DFT results

r2SCAN+D3(BJ) gives a sheet of In2Ga4Te5Se (Cm) (2 layers) an average nearest-neighbor distance of 2.600 Å, an out-of-plane distance between the outermost atoms of 12.97 Å and a mean interlayer distance of 7.598 Å.
DFT (r2SCAN) gives the CaCu9Cd2 (100) surface (P4/mbm) (d_slab = 8.3 Å) an average nearest-neighbor distance of 2.528 Å, a slab thickness d between the centres of the outermost atoms of 7.007 Å and a shortest interatomic contact of 2.385 Å.
DFT (r2SCAN) gives the IrCo2Al4 (0001) surface (R-3m) (d_slab = 12.9 Å) an average nearest-neighbor distance of 2.439 Å, a slab thickness d between the centres of the outermost atoms of 11.43 Å and a shortest interatomic contact of 2.392 Å.
DFT-PBEsol gives the Li2NbVSe4 (11-20) surface (P-6m2) (d_slab = 8.6 Å) (remark: doubtful) an average nearest-neighbor distance of 2.498 Å, a slab thickness d between the centres of the outermost atoms of 7.294 Å and a shortest interatomic contact of 2.303 Å.
DFT (r2SCAN) predicts that the (001) surface of LaRhGe (C2/m) (10.4 Å film) has an average nearest-neighbor distance of 2.531 Å, a slab thickness d between the centres of the outermost atoms of 8.309 Å and a shortest interatomic contact of 2.457 Å.
DFT-PBEsol predicts that a thin (101)-oriented layer of NbRh (about 11 Å thick, with tantalum in place of the outermost niobium) has an average nearest-neighbor distance of 2.645 Å, an out-of-plane distance between the outermost atoms of 9.218 Å and a nearest-neighbor distance between a substituted site and the rest of the film of 2.620 Å.
DFT (r2SCAN) gives the AuAsTe (001) surface (C2/m) (d_slab = 6.6 Å) an average nearest-neighbor distance of 2.549 Å, a slab thickness d between the centres of the outermost atoms of 4.745 Å and a shortest interatomic contact of 2.473 Å.
DFT-PBEsol predicts that the PdNiCu2 (11-20) surface (R-3m) (d_slab = 5.2 Å) has an average nearest-neighbor distance of 2.418 Å, a slab thickness d between the centres of the outermost atoms of 4.165 Å and a shortest interatomic contact of 2.308 Å.
DFT-PBEsol predicts that the Mo6Cr7 (10-11) surface (R-3m) (d_slab = 12.3 Å) has an average nearest-neighbor distance of 2.400 Å, a slab thickness d between the centres of the outermost atoms of 11.12 Å and a shortest interatomic contact of 2.142 Å.
DFT-PBEsol gives a (110) film of Ba3Ga2 (about 12 Å thick, with Sr for the outermost Ba) an average nearest-neighbor distance of 3.034 Å, an out-of-plane distance between the outermost atoms of 10.21 Å and a nearest-neighbor distance between a substituted site and the rest of the film of 3.254 Å.
hybrid DFT (HSE06) predicts that the (110) surface of RbBaHgBi (F-43m) (5.9 Å film) has an average nearest-neighbor distance of 3.521 Å, a slab thickness d between the centres of the outermost atoms of 4.593 Å and a shortest interatomic contact of 3.317 Å.
DFT (r2SCAN) gives a (100)-oriented surface of strontium cobalt tungstate (Sr2CoWO6) (I4/m) (d_slab = 5.5 Å) (remark: not the ground state) an average nearest-neighbor distance of 1.912 Å, a slab thickness d between the centres of the outermost atoms of 5.386 Å and a shortest interatomic contact of 1.737 Å.
DFT-PBEsol gives a thin (10-10)-oriented layer of CoAuSn4 (~8 Å thick ({211} of the parent cubic lattice), outermost Sn replaced by Sb) an average nearest-neighbor distance of 2.608 Å, an out-of-plane distance between the outermost atoms of 6.601 Å and a nearest-neighbor distance between a substituted site and the rest of the film of 2.576 Å.
DFT (r2SCAN) predicts that the Ti2Ta5 (100) surface (I4/mmm) (d_slab = 4.9 Å) has an average nearest-neighbor distance of 2.735 Å, a slab thickness d between the centres of the outermost atoms of 3.135 Å and a shortest interatomic contact of 2.716 Å.
DFT-PBEsol gives the TaMnPt2 (100) surface (I4/mmm) (d_slab = 5.8 Å) an average nearest-neighbor distance of 2.702 Å, a slab thickness d between the centres of the outermost atoms of 4.228 Å and a shortest interatomic contact of 2.649 Å.
DFT (r2SCAN) predicts that the CdHg2SeTe2 (010) surface (Cmc21) (d_slab = 3.9 Å) has an average nearest-neighbor distance of 2.662 Å, a slab thickness d between the centres of the outermost atoms of 2.198 Å and a shortest interatomic contact of 2.588 Å.